BaZnOSe (Pm), biaxially strained by +1.5% in the (001) plane
functional: PET-MAD-S 1.6 (machine-learned potential)
volume per atom: 22.6 Å^3/atom

AgAu7 (Fm-3m)
functional: GGA-PBE
volume per atom: 17.9 Å^3/atom